DFT results

Cs2KSb2Br9 in No. 164 | r2SCAN+rVV10 | bulk modulus B_0: 16 GPa
Sc2V2C3 in No. 12 | r2SCAN+rVV10 | bulk modulus B_0: 174 GPa
YTa2N4 in No. 63 | r²SCAN | bulk modulus B_0: 268 GPa
BaCa2(AsO4)2 in No. 148 | r²SCAN | bulk modulus B_0: 88 GPa